Simulation summary

r²SCAN, averaged at 300 K run on Zn2GaO2(BO3) (Pbam, No. 55) finished: mean hole mass = 1.64 mₑ